Simulation summary

crystal	symmetry	case	method	remark	result
bare copper(111)	-	reaction EtOH → C2H5O* + H* (by C-H scission; EtOH = ethanol), in-plane cell area 0.88 nm²	optB88-vdW//r²SCAN+rVV10	not checked against measurements	reaction energy (from the separated reactants to the adsorbed products, with the surface annealed) 0.48 eV
InGaZnO₄ (amorphous, low density, 5.24 g/cm³)	-	Zn atom (neighbours O at 1.85, 1.86 and 1.90 Å; nearest metal Ga at 3.10 Å; 2.3 Å from the defect) at an O vacancy (charge +2; the missing O was bonded to 2 Ga and 1 Zn; nearest metals Zn at 2.3 Å, Ga at 2.5 Å, Ga at 2.7 Å, In at 3.3 Å and Ga at 3.8 Å)	r²SCAN ΔSCF	not checked against measurements; a learned potential made the glass; includes a lasting rearrangement of the glass; without the cell's charged background, about 0.2 eV higher per unit of positive charge	core-level Zn 2p binding-energy shift (relative to its element's mean in the defect-free film) 0.51 eV
a-InGaZnO (In:Ga:Zn = 1:3:2)	-	O atom (neighbours Ga at 1.85 Å (which has 4 O), Ga at 1.89 Å (4 O), Ga at 1.96 Å (5 O)), melt-quench model no. 4, without defects, 1 eV smearing, energy calibration from the experimental ZnO peak position	r²SCAN with half a core hole	such values missed their lab check; a learned potential made the glass	onset of the O K-edge absorption (where the cross-section reaches 0.25 Mb) 533.04 eV; centroid of the O K-edge absorption (over 528 to 548 eV) 539.30 eV; peak energy of the O K-edge absorption (1st of 2 peaks) 537.6 eV; peak energy of the O K-edge absorption (2nd of 2 peaks) 539.8 eV
Pca2₁ HfO₂ with Zr on 25% of cation sites, the dopants filling neighbouring cation planes one after another along a	-	Hf₂₄Zr₈O₆₄ supercell, cell shape and volume relaxed to zero stress	r²SCAN+rVV10	not checked against measurements	mean optical permittivity 4.82
ZnO	-	Mg_Zn–Va_Zn pair, charge +1, spin 3/2, about Cs symmetry, nucleus: Zn with 4 O at 1.94 to 2.01 Å, 2.01 Å from the atom with the most spin, mean of 2 alike	HSE	-	quadrupole coupling eQVzz/h of ⁶⁷Zn 17.7 MHz; field-gradient asymmetry η 0.24; net spin on the atom (in its Voronoi cell) 0.009 electrons; net s spin on the atom (in its PAW sphere) -0.005 electrons; net p spin on the atom (in its PAW sphere) -0.005 electrons; net d spin on the atom (in its PAW sphere) 0.019 electrons
gas-phase ligand exchange between ReCl₅ and AlH₃ to form ReHCl₄ and AlH₂Cl	-	-	r²SCAN-D4//ωB97X-D3(BJ)	not checked against measurements; strong spin-orbit coupling is left out	reaction enthalpy at 298 K -97.5 kJ/mol
water attack on cluster-modeled SiO₂ (SiF₃-OSiH₃) with Si-O bond rupture in aqueous solution	-	associative pathway in pure water, 3 extra explicit H2O	PBE0-D3(BJ)/SMD//B3LYP-D4	this method missed its lab check; the change with temperature is unreliable	log10 of the Eyring rate per bond in s⁻¹ (80 °C, in pure water) 7.0; log10 of the Eyring rate per bond in s⁻¹ (160 °C, in pure water) 6.7
Pd₂BaSb₂	No. 139	cell and coordinates from the r²SCAN meta-GGA	r²SCAN + Boltzmann transport with a constant mean free path	not checked against measurements; without dispersion, so weakly bound layers or chains may lie too far apart	transverse orbital magnetoresistance Δρ/ρ (averaged over three axes, with field times mean free path at 100 T nm) 0.77 %; transverse orbital magnetoresistance Δρ/ρ (averaged over three axes, with field times mean free path at 1000 T nm) 24 %; longitudinal orbital magnetoresistance Δρ/ρ (averaged over three axes, with field times mean free path at 100 T nm) 0.18 %; longitudinal orbital magnetoresistance Δρ/ρ (averaged over three axes, with field times mean free path at 1000 T nm) 7.2 %
atomic F adsorbed on fluorinated α-Al2O3(0001), with 15.3 bridging F per nm²	-	areal density of adsorbates: 0.73 nm⁻²	r²SCAN+rVV10	the gap nearly closes, so it's sensitive to the cell and method; a bond of the surface opens	deformation energy of the surface 5.52 eV; interaction energy of the deformed adsorbate and surface -6.43 eV; nonlocal dispersion term of the adsorption energy 0.01 eV; zero-point energy change on adsorption 0.06 eV; highest harmonic wavenumber of the adsorbate 917 cm-1
GaAs	-	Cu_Ga–O_As pair, global-minimum configuration found for each charge state	r²SCAN	-	transition level above valence band (0/-1) 0.14 eV; pressure coefficient of the transition level's height above the valence band (0/-1) -3 meV/GPa; pressure coefficient of the transition level's depth below the conduction band (0/-1) 114 meV/GPa
unpassivated, adsorbate-free Si(001) surface, 2×1	-	reaction H2O(g) → OH* + H* (dissociative adsorption) at the two atoms of one dimer (bare Si and bare Si), in-plane supercell area 2.36 nm²	RPBE//r²SCAN+rVV10	not checked against measurements	adsorption energy before reaction (negative if bound) -0.45 eV; reaction energy (from the separated reactants to the product) -2.07 eV
Mg-doped polar orthorhombic HfO₂ (Pca2₁) with Mg on 3.12% of cation sites and charge-compensating vacancies on 1.56% of O sites	-	lattice-matched to the polar phase's (001) plane under -1% biaxial strain, own minimum-energy orientation, cation disorder from a single Hf₃₁MgO₆₃ SQS	r²SCAN+rVV10	-	volume per cation site 32.65 Å³; mean in-plane stress (positive if tensile) -4.9 GPa
electron-induced loss of a singly charged fluorine cation from gas-phase AlFCl₂ leaving neutral AlCl₂ and 2 free electrons	-	-	r²SCAN-D4//ωB97X-D3(BJ)	not checked against measurements	thermochemical threshold energy at 0 K 23.98 eV
the gas-phase dissociative electron attachment e⁻ + Ti(NH2)4 → Ti(NH2)3⁻ + NH2	-	-	B2GP-PLYP-D3(BJ)//ωB97X-D3(BJ)	not checked against measurements; a ground state's spin is unsure	thermochemical threshold energy at 0 K 3.95 eV
one excess Cd atom in organosilicate low-k dielectric (SiCOH) with 1/4 of bridges as CH₂	-	q = 0, ensemble mean over amorphous models, lowest-energy site in each	r²SCAN	not checked against measurements; the glass is a bond-switching model	solution energy (against bulk Cd) 0.95 eV; solution energy (against a free Cd atom) -0.12 eV
SiH3(NEt2) adsorbed on amorphous SiO2 with 4.1 OH per nm²	-	non-dissociative adsorption, θ = 0.69 nm⁻²	ωB97M-V//r²SCAN+rVV10	the same calculation in r2SCAN+rVV10 missed its lab check; one small patch, and a learned potential made the glass; the surface is metastable, as it has a lower form	adsorption energy (negative if bound) -0.92 eV
monoclinic HfO₂	-	In_Hf, q = -1, defect density 1×10²⁰ cm⁻³, RTA at 300 K, without phonon-carrier scattering	r²SCAN + T-matrix and Boltzmann transport	this method missed its lab check on dopants that give free carriers; the defect's scattering is probably a little low; the host's anharmonic force constants fit less well than usual	phonon frequency (below which 50% of the heat is carried) 2.3 THz; phonon mean free path (below which 50% of the heat is carried) 40 nm
an O dangling bond (backed by one Si) near the interface of SiO2 on Si(001) under 1.5% biaxial tension	-	5.4 Å into the amorphous SiO2 from interface 1	TASK	one site in one model; shallow levels aren't counted	stable charge across the gap of Si -1 e
beta-Ga2O3	C2/m	-	r²SCAN + 3- and 4-phonon and isotope scattering	not checked against measurements; the longest shear waves are probably too slow	mean phonon scattering rate at 300 K (1 THz) 15 ns⁻¹
the aqueous equilibrium [Cu(H2O)6]²⁺ + C4H13N3 ⇌ [Cu(C4H13N3)(H2O)2]²⁺ + 4 H2O	-	ligand, in any protonation state: diethylenetriamine	LC-ωPBE-D3(BJ)/SMD//B3LYP-D4 with no outer waters	the same calculation in ωB97M-V/SMD missed its lab check; the method's mean absolute error on like measurements is 8.8 log units	log10 of the binding constant at 25 °C 35.4
first transition state in the aqueous cleavage of the P-O bond of PO(OH)2-OSi(OH)3 (a cluster model of phosphosilicate glass) by acid hydrolysis with H3O⁺	-	3 further explicit waters, etchant at 1 mol/L, associative path; at this point: P-O forms and H transfer	ωB97M-V/SMD//B3LYP-D4	-	P-O Wiberg bond order (bond to the leaving group) 0.79; intrinsic atomic orbital charge on the central P 2.25 e; intrinsic atomic orbital charge on the leaving O -0.96 e; P-O Wiberg bond order (forming bond) 0.45
phosphosilicate glass with one P to eight Si (modelled as Si32P4O74)	-	reaction P-O + NH3 → P-NH2 + H-O of one molecule with one P-O bond, at one 1.58 Å bond picked for a low transition state, with the attacked P bonded to 4 O, and the leaving O to 2 P at an angle of 132° to the bond, before the molecule comes	r²SCAN+rVV10	the glass is a bond-switching model	Bader charge of the attacked P 3.76 e; Bader charge of the leaving O -1.55 e
one Ru atom on free-standing monolayer 1H-MoSe2 with a vacancy of one Mo and three of its Se neighbours (cut from the upper face)	-	-	HSE06+rVV10 on r²SCAN+rVV10 geometries	the same calculation in r2SCAN+rVV10 missed its lab check	binding energy (at its deepest site, against the free atom, positive if bound) 6.51 eV; energy relative to the free atom (at the transition state for passing through) -5.57 eV; energy relative to an adatom on the pristine sheet (at its deepest site) -4.33 eV; energy relative to an adatom on the pristine sheet (at the transition state for passing through) -3.39 eV
dissociation of adsorbed CH₃N(CH₃)CH₂CH₂NCH₃ into adsorbed CH₃N(CH₃)CH₂CH₂NCH₂ and H on the Ni/Si-terminated NiSi(111) surface	-	-	harmonic transition-state theory on optB88-vdW//rev-vdW-DF2	the same calculation in rev-vdW-DF2 missed its lab check on barriers	log10 of the forward rate constant in s⁻¹ (200 °C) 4.2; log10 of the forward rate constant in s⁻¹ (300 °C) 5.7; log10 of the forward rate constant in s⁻¹ (400 °C) 6.7; log10 of the backward rate constant in s⁻¹ (300 °C, per site at unit coverages) 3.7